Relaxed structures from a DFT study of an O vacancy near the interface of amorphous La2O3 on amorphous HfO2

They can include metastable forms and reference structures, such as a clean host or a free molecule. Learned potentials proposed many of the starting structures, and made any amorphous part.

A periodic cell (Hf40La36O133, charge -1, net moment 1 μB), relaxed in r2SCAN:
209
Lattice="11 0 0 0 11 0 0 0 24.8596" pbc="T T T"
La 2.024 9.174 0.096
La 1.326 4.691 0.273
O 4.258 6.196 0.289
O 8.277 2.145 0.381
Hf 9.766 7.135 0.372
O 0.675 7.325 0.89
La 7.615 10.513 0.884
O 0.733 10.833 0.866
La 4.373 1.923 1.09
La 7.601 4.368 1.397
O 8.955 8.556 1.448
O 0.326 3.053 1.497
O 5.965 8.463 1.581
O 9.472 5.718 1.796
O 2.914 8.597 2.087
O 6.029 0.554 2.255
O 3.683 3.796 2.362
La 4.046 5.994 2.83
La 0.793 0.792 2.964
O 6.373 5.673 3.054
O 3.277 0.809 3.178
La 4.615 9.766 3.231
O 9.537 0.167 3.422
La 7.744 7.653 3.365
La 0.829 7.967 3.351
O 8.193 3.474 3.517
La 10.612 4.277 3.653
O 1.613 5.883 3.82
La 7.606 1.248 3.968
O 0.989 2.583 4.537
La 3.473 2.771 4.536
O 9.757 7.843 4.47
O 6.652 9.359 4.507
O 1.107 10.022 4.49
O 4.302 4.938 5.045
O 3.886 8.216 5.017
O 5.797 2.247 5.245
La 6.631 4.499 5.246
La 9.881 10.068 5.675
O 7.352 6.632 5.815
O 10.016 4.361 5.859
O 8.493 0.919 6.176
La 2.672 10.452 6.227
La 2.626 6.389 6.316
O 0.701 7.673 6.508
La 5.724 8.222 6.532
La 9.631 6.555 6.616
O 2.843 1.922 6.743
La 0.49 2.619 6.895
O 5.089 10.449 7.119
O 0.58 10.869 7.19
La 6.582 1.222 7.394
O 1.665 4.55 7.642
O 9.102 8.823 7.652
O 4.338 5.832 7.899
O 3.07 8.707 7.864
O 6.462 3.515 7.963
La 3.915 3.495 8.263
La 0.663 8.845 8.54
O 9.61 6.017 8.941
O 5.928 8.119 9.103
O 0.476 2.39 9.323
La 4.374 9.975 9.383
O 7.416 0.238 9.53
O 4.47 1.379 9.556
La 7.688 4.827 9.553
La 8.065 8.922 9.692
La 0.57 4.942 9.906
La 3.975 6.631 9.974
O 1.696 7.094 10.017
O 2.094 10.332 10.019
La 9.701 0.992 10.19
O 2.881 4.06 10.363
O 10.245 9.618 10.405
O 9.054 3.344 10.543
La 2.132 1.456 10.696
O 5.87 4.114 11.123
La 6.143 1.795 11.294
O 3.92 8.595 11.567
O 7.838 5.955 11.734
La 1.308 8.863 11.778
O 8.359 1.175 12.151
O 0.091 1.355 12.214
O 4.409 5.906 12.346
O 7.635 9.549 12.335
O 3.856 1.655 12.364
O 0.917 4.646 12.413
O 10.79 7.098 12.354
La 3.141 3.928 12.774
Hf 6.358 5.163 12.826
La 9.606 3.244 12.879
La 8.671 7.677 13.093
O 2.036 10.729 13.225
O 7.188 3.318 13.345
Hf 4.231 7.712 13.331
O 6.025 0.776 13.608
O 2.224 7.485 13.58
Hf 8.037 10.972 13.646
O 6.228 7.203 13.673
Hf 0.729 6.165 13.819
Hf 3.867 0.384 14.003
Hf 0.41 0.587 14.141
O 9.874 9.885 14.127
O 4.412 9.45 14.419
O 5.214 4.387 14.476
O 9.584 1.526 14.559
O 1.339 2.287 14.623
O 10.581 4.562 14.723
O 7.897 5.835 14.813
O 2.379 5.031 14.877
Hf 6.281 2.468 14.96
O 10.312 7.242 15.02
O 4.187 2.011 15.069
O 7.644 8.981 15.422
O 4.45 7.067 15.478
O 7.489 0.795 15.679
Hf 6.562 7.125 15.748
O 2.71 10.876 15.9
Hf 1.121 3.713 15.975
O 8.063 3.358 16.074
Hf 4.119 4.894 16.119
Hf 9.708 8.913 16.066
O 10.986 0.032 16.201
Hf 9.368 5.421 16.158
Hf 3.948 9.102 16.41
O 5.117 0.03 16.476
Hf 9.288 1.444 16.695
O 5.448 3.027 16.874
O 2.905 3.432 16.873
O 0.384 5.665 16.886
O 8.658 7.186 17.027
Hf 6.826 10.267 17.038
Hf 3.767 1.53 17.183
O 10.677 2.919 17.163
O 5.924 5.577 17.185
O 2.229 8.375 17.182
O 5.758 8.46 17.21
O 8.825 10.43 17.426
O 3.327 6.036 17.625
Hf 1.443 10.344 17.554
O 10.847 8.921 17.731
Hf 7.096 3.674 17.881
O 1.849 1.376 18.042
O 8.759 4.885 18.074
O 7.881 1.822 18.205
Hf 1.413 6.597 18.303
O 3.489 10.317 18.261
O 1.414 4.509 19.003
Hf 4.815 6.255 18.962
O 6.263 10.32 18.983
O 10.108 1.051 19.065
O 4.62 1.684 19.138
Hf 0.581 2.636 19.176
Hf 8.873 6.5 19.243
O 8.476 8.494 19.219
Hf 9.844 10.007 19.326
O 6.824 6.516 19.585
O 0.918 10.3 19.568
O 10.851 6.947 19.653
O 4.458 4.552 19.831
O 7.043 3.429 19.877
Hf 4.478 10.786 19.944
O 4.753 7.972 20.03
O 2.71 6.631 20.078
Hf 6.672 8.602 20.138
O 9.959 3.277 20.337
Hf 8.439 1.863 20.355
O 1.747 2.598 20.83
Hf 5.268 2.842 20.815
Hf 2.437 4.672 20.845
O 8.515 10.767 20.795
O 3.149 9.659 21.15
O 10.336 9.092 21.244
O 9.07 5.839 21.322
O 5.753 9.943 21.398
O 0.637 5.199 21.504
Hf 1.221 9.937 21.482
O 6.719 1.653 21.628
O 4.139 1.052 21.661
Hf 3.602 7.631 21.834
O 7.58 7.927 21.772
Hf 10.816 7.016 21.947
O 3.742 3.51 22.037
Hf 10.084 4.069 22.31
O 6.149 4.168 22.316
O 9.062 2.243 22.433
O 1.533 8.117 22.435
Hf 8.564 9.541 22.533
O 2.98 5.828 22.587
Hf 7.309 5.952 22.588
O 5.353 6.704 22.588
O 1.084 0.441 22.682
Hf 2.504 2.004 22.813
Hf 5.007 10.674 23.121
O 0.652 3.131 23.347
O 9.725 8.089 23.398
Hf 7.24 2.551 23.505
O 8.387 4.438 23.563
Hf 4.593 4.808 23.639
O 4.108 8.794 23.613
O 10.649 5.752 23.683
O 6.69 9.401 23.834
O 9.071 10.751 23.939
O 3.371 0.526 24.125
O 6.07 0.951 24.191
O 3.091 3.322 24.373
La 10.483 1.448 24.572
Hf 5.668 7.677 24.639
O 5.829 3.54 24.824

A periodic cell (Hf40La36O133, charge -2), relaxed in r2SCAN:
209
Lattice="11 0 0 0 11 0 0 0 24.8596" pbc="T T T"
La 2.034 9.143 0.09
La 1.349 4.706 0.243
O 4.168 6.2 0.289
O 8.275 2.132 0.395
Hf 9.753 7.164 0.369
O 0.701 7.283 0.871
La 7.602 10.507 0.868
O 0.75 10.825 0.866
La 4.366 1.912 1.081
La 7.586 4.441 1.304
O 0.321 3.072 1.497
O 9.01 8.598 1.477
O 5.98 8.44 1.582
O 9.467 5.783 1.848
O 2.903 8.593 2.104
O 6.022 0.539 2.26
O 3.654 3.789 2.363
La 4.012 6 2.802
La 0.806 0.786 2.961
O 6.347 5.692 3.03
O 3.276 0.783 3.244
La 4.625 9.751 3.227
La 7.751 7.65 3.344
La 0.782 7.962 3.308
O 9.548 0.197 3.429
O 8.177 3.506 3.48
La 10.588 4.273 3.619
O 1.595 5.906 3.833
La 7.616 1.287 3.931
O 0.986 2.585 4.533
La 3.467 2.777 4.536
O 9.743 7.862 4.491
O 6.656 9.344 4.514
O 1.081 10.005 4.483
O 4.289 4.954 5.031
O 3.886 8.238 5.039
O 5.808 2.266 5.241
La 6.624 4.521 5.173
La 9.867 10.075 5.663
O 10 4.356 5.845
O 7.348 6.625 5.81
O 8.492 0.939 6.157
La 2.666 10.45 6.199
La 2.617 6.395 6.302
O 0.691 7.659 6.532
La 5.734 8.228 6.523
La 9.626 6.547 6.61
O 2.839 1.927 6.741
La 0.48 2.624 6.88
O 5.084 10.455 7.116
O 0.575 10.869 7.179
La 6.585 1.225 7.373
O 1.648 4.553 7.64
O 9.082 8.826 7.652
O 4.324 5.827 7.902
O 3.052 8.722 7.864
O 6.439 3.48 8.036
La 3.909 3.492 8.264
La 0.654 8.855 8.535
O 9.604 6.008 8.936
O 5.917 8.122 9.103
O 0.472 2.386 9.323
La 4.358 9.979 9.371
O 7.415 0.245 9.527
O 4.444 1.374 9.573
La 7.682 4.824 9.56
La 8.052 8.927 9.689
La 0.563 4.942 9.9
La 3.968 6.635 9.973
O 1.691 7.099 10.022
O 2.08 10.338 10.028
La 9.697 0.994 10.196
O 2.88 4.066 10.364
O 10.234 9.618 10.41
O 9.065 3.357 10.556
La 2.127 1.459 10.706
O 5.871 4.109 11.144
La 6.138 1.795 11.291
O 3.914 8.598 11.567
O 7.818 5.982 11.717
La 1.304 8.864 11.778
O 8.355 1.179 12.155
O 0.087 1.349 12.219
O 4.416 5.912 12.346
O 7.635 9.558 12.335
O 3.856 1.664 12.373
O 0.917 4.642 12.413
O 10.787 7.093 12.35
La 3.149 3.935 12.774
Hf 6.367 5.172 12.837
La 9.614 3.239 12.889
La 8.672 7.687 13.084
O 2.037 10.735 13.225
Hf 4.23 7.717 13.332
O 7.198 3.324 13.355
O 6.025 0.781 13.613
O 2.222 7.484 13.578
O 6.228 7.215 13.673
Hf 8.036 10.976 13.655
Hf 0.728 6.162 13.818
Hf 3.868 0.391 14.011
O 9.88 9.884 14.126
Hf 0.413 0.584 14.152
O 4.41 9.455 14.416
O 5.212 4.39 14.473
O 9.582 1.52 14.564
O 1.331 2.292 14.626
O 10.578 4.564 14.725
O 7.895 5.829 14.787
O 2.377 5.032 14.876
Hf 6.284 2.475 14.966
O 10.314 7.24 15.013
O 4.189 2.018 15.075
O 7.638 9.006 15.399
O 4.449 7.07 15.475
O 7.489 0.809 15.685
Hf 6.572 7.132 15.747
O 2.707 10.875 15.896
Hf 1.12 3.718 15.983
O 8.068 3.374 16.083
Hf 4.122 4.895 16.12
Hf 9.698 8.904 16.065
O 10.99 0.04 16.207
Hf 9.358 5.426 16.156
Hf 3.948 9.104 16.409
O 5.115 0.037 16.471
Hf 9.292 1.444 16.709
O 5.452 3.034 16.878
O 2.906 3.433 16.873
O 0.376 5.664 16.885
O 8.62 7.194 16.983
Hf 6.824 10.273 17.038
Hf 3.772 1.532 17.198
O 10.678 2.919 17.167
O 5.924 5.581 17.177
O 2.234 8.377 17.188
O 5.762 8.47 17.193
O 8.823 10.424 17.421
O 3.325 6.032 17.618
Hf 1.444 10.343 17.556
O 10.845 8.915 17.722
Hf 7.097 3.679 17.894
O 1.852 1.376 18.042
O 8.759 4.9 18.08
O 7.878 1.822 18.204
Hf 1.412 6.582 18.312
O 3.495 10.327 18.258
O 1.416 4.506 19.003
Hf 4.807 6.256 18.965
O 6.277 10.309 18.985
O 10.108 1.043 19.053
O 4.631 1.681 19.14
Hf 0.587 2.634 19.185
O 8.484 8.472 19.21
Hf 8.868 6.475 19.299
Hf 9.845 9.993 19.326
O 6.813 6.513 19.571
O 0.92 10.298 19.564
O 10.854 6.932 19.654
O 4.468 4.545 19.832
O 7.058 3.427 19.885
Hf 4.491 10.781 19.949
O 4.753 7.989 20.002
O 2.727 6.621 20.067
Hf 6.684 8.586 20.149
O 9.966 3.268 20.336
Hf 8.443 1.854 20.363
O 1.756 2.595 20.83
Hf 5.28 2.848 20.842
O 8.526 10.753 20.798
Hf 2.454 4.666 20.859
O 3.155 9.662 21.148
O 10.346 9.076 21.223
O 9.078 5.812 21.334
O 5.759 9.925 21.397
O 0.651 5.195 21.514
Hf 1.226 9.93 21.48
O 6.728 1.631 21.624
O 4.153 1.044 21.665
Hf 3.622 7.628 21.836
O 7.634 7.906 21.761
Hf 10.83 7.014 21.958
O 3.75 3.506 22.051
O 6.177 4.142 22.333
Hf 10.081 4.066 22.315
O 9.06 2.238 22.425
O 1.548 8.108 22.423
O 5.374 6.726 22.546
Hf 8.581 9.53 22.548
O 3 5.825 22.574
O 1.081 0.434 22.678
Hf 7.316 5.953 22.671
Hf 2.517 1.994 22.819
Hf 5.013 10.642 23.127
O 0.644 3.129 23.342
O 9.829 8.167 23.425
Hf 7.24 2.523 23.514
O 8.403 4.401 23.612
O 4.114 8.775 23.614
Hf 4.638 4.834 23.672
O 10.627 5.763 23.674
O 6.7 9.396 23.813
O 9.052 10.783 23.931
O 3.374 0.502 24.125
O 6.069 0.925 24.197
O 3.075 3.284 24.382
La 10.487 1.454 24.584
Hf 5.707 7.611 24.638
O 5.808 3.477 24.842

A periodic cell (Hf40La36O133, charge +1, net moment 1 μB), relaxed in r2SCAN:
209
Lattice="11 0 0 0 11 0 0 0 24.8596" pbc="T T T"
Hf 4.787 7.824 0.24
Hf 9.719 7.107 0.332
O 8.213 2.148 0.39
O 3.671 5.97 0.417
La 1.339 4.794 0.611
La 7.588 10.528 0.858
O 0.449 10.849 0.852
O 0.544 7.514 1.008
La 4.379 1.827 1.131
O 8.562 8.392 1.279
O 3.262 8.779 1.336
O 0.299 2.94 1.58
La 7.606 4.192 1.573
O 9.46 5.624 1.684
O 5.623 7.784 2.034
O 6 0.404 2.29
O 4.115 3.566 2.535
La 0.763 0.709 2.975
La 4.182 5.814 3.035
O 1.564 5.541 3.077
O 3.235 0.713 3.155
La 4.545 9.635 3.214
O 6.518 5.439 3.278
La 7.702 7.518 3.398
La 0.891 7.769 3.426
O 9.522 10.991 3.493
O 8.245 3.229 3.584
La 10.582 4.102 3.682
La 7.557 1.024 4.06
O 9.843 7.626 4.378
O 1.206 9.869 4.409
O 6.589 9.252 4.519
O 1.01 2.466 4.582
La 3.534 2.603 4.609
O 3.764 7.889 4.76
O 4.275 4.786 5.216
O 5.823 2.106 5.342
La 6.713 4.325 5.409
La 9.922 9.94 5.672
O 10.013 4.258 5.909
O 7.361 6.549 5.904
O 8.506 0.737 6.228
La 2.679 10.386 6.225
O 0.738 7.538 6.441
La 2.719 6.324 6.52
La 5.716 8.114 6.54
La 9.657 6.452 6.642
O 2.858 1.789 6.818
La 0.517 2.522 6.937
O 5.108 10.335 7.094
O 0.615 10.755 7.134
La 6.616 1.101 7.475
O 1.71 4.46 7.675
O 9.187 8.729 7.661
O 3.133 8.551 7.758
O 6.541 3.429 7.964
O 4.428 5.726 8.002
La 3.958 3.396 8.3
La 0.676 8.745 8.532
O 9.66 5.987 8.963
O 5.976 8.066 9.065
O 0.495 2.294 9.334
La 4.412 9.892 9.374
O 7.455 0.138 9.565
O 4.548 1.291 9.554
La 7.72 4.803 9.56
La 8.118 8.836 9.699
La 0.594 4.867 9.931
O 2.14 10.247 9.943
O 1.746 7.022 9.981
La 4.028 6.549 10.051
La 9.707 0.947 10.229
O 2.893 3.945 10.393
O 10.299 9.575 10.383
O 9.111 3.346 10.55
La 2.156 1.375 10.699
O 5.878 4.126 11.109
La 6.16 1.782 11.31
O 3.956 8.564 11.558
O 7.84 5.979 11.724
La 1.343 8.842 11.767
O 8.37 1.19 12.168
O 0.108 1.346 12.217
O 3.885 1.638 12.343
O 0.943 4.661 12.425
O 4.403 5.892 12.387
O 10.818 7.114 12.361
O 7.675 9.557 12.357
La 3.138 3.884 12.809
Hf 6.364 5.169 12.814
La 9.63 3.255 12.886
La 8.696 7.683 13.104
O 2.058 10.742 13.188
O 7.206 3.341 13.34
Hf 4.25 7.719 13.347
O 6.043 0.794 13.614
O 2.243 7.517 13.597
O 6.25 7.21 13.674
Hf 8.058 10.986 13.666
Hf 0.753 6.182 13.829
Hf 3.888 0.399 13.992
Hf 0.433 0.598 14.136
O 9.904 9.906 14.136
O 4.442 9.473 14.413
O 5.25 4.42 14.49
O 9.608 1.548 14.567
O 1.367 2.31 14.602
O 10.593 4.589 14.72
O 2.401 5.059 14.87
O 7.929 5.885 14.872
O 4.196 2.043 15.047
Hf 6.294 2.496 14.953
O 10.332 7.274 15.034
O 7.67 9.006 15.45
O 4.477 7.109 15.484
O 7.503 0.82 15.685
Hf 6.58 7.171 15.744
O 2.725 10.91 15.865
Hf 1.146 3.728 15.965
O 8.074 3.372 16.081
Hf 4.134 4.948 16.111
Hf 9.748 8.948 16.064
O 10.995 0.065 16.208
Hf 9.411 5.443 16.181
Hf 3.978 9.163 16.401
O 5.137 0.073 16.472
Hf 9.273 1.53 16.703
O 5.444 3.087 16.849
O 0.431 5.702 16.85
O 2.932 3.502 16.869
O 10.651 3.029 17.139
O 8.73 7.241 17.096
Hf 6.832 10.311 17.063
Hf 3.789 1.601 17.169
O 5.956 5.64 17.223
O 2.267 8.458 17.199
O 5.767 8.507 17.224
O 8.836 10.463 17.41
Hf 1.472 10.429 17.517
O 3.354 6.107 17.614
O 10.887 8.954 17.756
Hf 7.079 3.712 17.875
O 1.841 1.492 17.957
O 8.737 4.927 18.079
O 7.8 1.845 18.206
Hf 1.414 6.701 18.244
O 3.509 10.478 18.261
Hf 4.858 6.334 18.93
O 10.044 1.211 18.972
O 1.444 4.56 18.991
O 6.287 10.354 19.04
O 4.651 1.818 19.136
Hf 0.593 2.713 19.155
Hf 8.871 6.58 19.199
Hf 9.813 10.146 19.227
O 8.472 8.582 19.341
O 0.847 10.565 19.491
O 10.848 6.914 19.629
O 6.845 6.63 19.724
O 4.481 4.636 19.811
O 7.058 3.55 19.882
O 2.654 6.73 19.979
O 4.789 8.038 20.043
Hf 4.522 10.951 19.957
Hf 8.451 1.999 20.344
Hf 6.683 8.704 20.261
O 10.002 3.39 20.37
O 1.753 2.664 20.819
Hf 5.275 2.953 20.85
Hf 2.503 4.741 20.767
O 8.59 10.889 20.77
O 3.08 9.845 20.956
O 10.39 9.119 21.088
Hf 1.187 10.094 21.346
O 9.081 5.986 21.36
O 5.685 10.008 21.507
O 6.735 1.755 21.582
O 0.793 5.282 21.607
Hf 3.447 7.847 21.615
O 4.122 1.163 21.677
Hf 10.842 7.039 21.895
O 3.698 3.587 22.093
O 7.496 8.124 22.071
O 1.514 8.211 22.198
O 3.508 6.016 22.341
O 9.059 2.338 22.439
Hf 10.149 4.124 22.357
O 6.124 4.279 22.355
Hf 8.845 9.59 22.395
O 0.983 0.464 22.689
Hf 7.383 6.009 22.673
Hf 2.448 2.079 22.832
Hf 4.866 10.674 23.232
O 0.634 3.165 23.384
O 10.08 8.346 23.449
O 3.798 8.756 23.417
Hf 7.209 2.597 23.485
O 8.398 4.481 23.569
O 10.661 5.846 23.682
Hf 4.488 4.759 23.762
O 8.796 10.866 23.789
O 5.842 6.468 23.882
O 3.222 0.553 24.11
O 5.992 1.048 24.126
O 3.051 3.33 24.453
La 10.395 1.537 24.576
O 5.909 9.467 24.561
La 1.624 9.297 24.672
O 5.851 3.636 24.842

A periodic cell (Hf40La36O133, charge +2), relaxed in r2SCAN:
209
Lattice="11 0 0 0 11 0 0 0 24.8596" pbc="T T T"
Hf 4.906 7.833 0.184
O 8.23 2.253 0.368
O 3.753 6.006 0.383
Hf 9.863 7.119 0.418
La 1.352 4.755 0.633
O 0.464 10.867 0.835
La 7.657 10.486 0.902
La 4.418 1.814 1.132
O 0.599 7.603 1.117
O 8.537 8.313 1.253
O 3.398 8.851 1.253
O 0.336 2.907 1.583
La 7.544 4.243 1.606
O 9.513 5.555 1.64
O 5.676 7.79 2.005
O 6.025 0.349 2.276
O 4.365 3.551 2.551
La 0.747 0.703 2.968
O 1.605 5.46 3.012
La 4.21 5.835 3.014
O 3.24 0.742 3.108
La 4.537 9.626 3.2
O 6.556 5.505 3.338
O 9.451 10.958 3.424
La 7.716 7.559 3.45
O 8.23 3.246 3.568
La 1.011 7.737 3.606
La 10.58 4.095 3.666
La 7.539 1.059 4.056
O 9.862 7.628 4.399
O 1.204 9.913 4.429
O 1.009 2.455 4.574
La 3.538 2.628 4.582
O 3.537 7.791 4.563
O 6.497 9.194 4.57
O 4.283 4.804 5.218
O 5.805 2.111 5.361
La 6.696 4.34 5.441
La 9.931 9.962 5.67
O 10.04 4.263 5.898
O 7.371 6.545 5.981
O 8.517 0.749 6.2
La 2.7 10.435 6.246
O 0.775 7.525 6.393
La 2.749 6.3 6.536
La 5.724 8.083 6.632
La 9.678 6.45 6.651
O 2.878 1.802 6.801
La 0.527 2.54 6.932
O 5.132 10.323 7.133
O 0.637 10.764 7.139
La 6.631 1.095 7.479
O 9.233 8.744 7.649
O 1.726 4.465 7.679
O 3.178 8.536 7.724
O 6.551 3.419 7.982
O 4.478 5.723 8.014
La 3.976 3.385 8.312
La 0.707 8.742 8.516
O 9.669 6.005 8.974
O 6.014 8.061 9.076
O 0.511 2.296 9.329
La 4.439 9.885 9.404
O 7.478 0.135 9.557
O 4.553 1.287 9.556
La 7.724 4.816 9.567
La 8.164 8.844 9.699
La 0.591 4.862 9.943
O 2.169 10.233 9.926
O 1.757 7.018 9.971
La 4.031 6.519 10.073
La 9.714 0.964 10.227
O 2.899 3.949 10.403
O 10.335 9.587 10.367
O 9.135 3.363 10.547
La 2.159 1.362 10.696
O 5.877 4.136 11.109
La 6.158 1.792 11.312
O 3.959 8.542 11.564
O 7.853 5.953 11.75
La 1.349 8.833 11.761
O 8.366 1.199 12.162
O 0.109 1.354 12.222
O 3.883 1.63 12.34
O 7.691 9.559 12.342
O 0.936 4.663 12.434
O 4.393 5.876 12.408
O 10.814 7.12 12.364
La 3.123 3.87 12.822
Hf 6.359 5.165 12.827
La 9.62 3.264 12.887
La 8.687 7.679 13.107
O 2.054 10.742 13.181
O 7.19 3.331 13.343
Hf 4.242 7.707 13.357
O 6.038 0.785 13.614
O 2.234 7.514 13.607
O 6.245 7.212 13.681
Hf 8.056 10.989 13.656
Hf 0.743 6.185 13.835
Hf 3.883 0.39 13.989
Hf 0.429 0.598 14.134
O 9.896 9.906 14.146
O 4.428 9.461 14.421
O 5.249 4.421 14.51
O 9.597 1.545 14.563
O 1.353 2.311 14.614
O 10.582 4.588 14.729
O 2.393 5.057 14.886
O 7.907 5.87 14.878
O 4.18 2.046 15.037
Hf 6.282 2.49 14.955
O 10.31 7.267 15.039
O 7.653 9.006 15.449
O 4.474 7.091 15.499
O 7.493 0.821 15.687
Hf 6.578 7.171 15.754
O 2.703 10.914 15.86
Hf 1.126 3.73 15.973
O 8.069 3.372 16.085
Hf 4.121 4.942 16.115
Hf 9.726 8.941 16.063
O 10.973 0.075 16.217
Hf 9.389 5.437 16.186
Hf 3.962 9.154 16.404
O 5.12 0.072 16.461
Hf 9.266 1.519 16.69
O 5.431 3.088 16.849
O 2.914 3.498 16.878
O 0.408 5.7 16.862
Hf 3.759 1.594 17.148
O 8.692 7.232 17.094
Hf 6.815 10.311 17.055
O 10.638 3.015 17.154
O 2.238 8.446 17.178
O 5.756 8.505 17.23
O 5.954 5.65 17.288
O 8.819 10.463 17.422
Hf 1.448 10.419 17.512
O 3.34 6.104 17.629
O 10.86 8.943 17.753
Hf 7.071 3.698 17.874
O 1.824 1.475 17.975
O 8.716 4.931 18.097
O 7.809 1.842 18.215
Hf 1.395 6.714 18.236
O 3.488 10.445 18.241
Hf 4.82 6.302 18.944
O 10.033 1.196 19.036
O 1.414 4.561 19.003
O 6.266 10.356 19.029
O 4.626 1.795 19.11
Hf 0.57 2.707 19.163
Hf 8.885 6.574 19.22
Hf 9.786 10.133 19.236
O 8.431 8.553 19.326
O 0.822 10.525 19.487
O 10.837 6.934 19.626
O 4.429 4.6 19.794
O 7.03 3.532 19.882
Hf 4.492 10.932 19.928
O 6.854 6.525 20.017
O 2.636 6.736 19.979
O 4.801 8.023 20.037
Hf 8.43 2 20.35
Hf 6.671 8.728 20.281
O 9.975 3.407 20.38
O 1.728 2.662 20.826
Hf 5.215 2.903 20.822
Hf 2.473 4.738 20.766
O 8.534 10.862 20.773
O 3.052 9.833 20.927
O 10.364 9.127 21.13
O 9.119 6.013 21.34
Hf 1.169 10.103 21.353
O 5.675 10.035 21.482
O 6.715 1.77 21.601
O 0.786 5.308 21.635
Hf 3.433 7.862 21.604
O 4.103 1.155 21.656
Hf 10.838 7.065 21.931
O 3.662 3.579 22.094
O 7.469 8.139 22.077
O 6.022 4.304 22.225
Hf 7.21 5.939 22.282
O 3.539 6.029 22.315
O 1.506 8.239 22.25
Hf 10.13 4.158 22.357
Hf 8.806 9.598 22.421
O 9.047 2.384 22.467
O 0.983 0.473 22.696
Hf 2.434 2.084 22.84
Hf 4.909 10.694 23.224
O 0.63 3.182 23.386
O 8.3 4.658 23.409
O 3.864 8.767 23.383
Hf 7.203 2.627 23.495
O 9.957 8.264 23.464
Hf 4.48 4.777 23.745
O 10.657 5.852 23.729
O 5.964 6.463 23.789
O 8.815 10.881 23.813
O 3.246 0.547 24.098
O 6.014 1.071 24.141
O 3.067 3.338 24.47
O 6.022 9.466 24.481
La 10.397 1.554 24.577
La 1.723 9.359 24.695
O 5.871 3.674 24.771
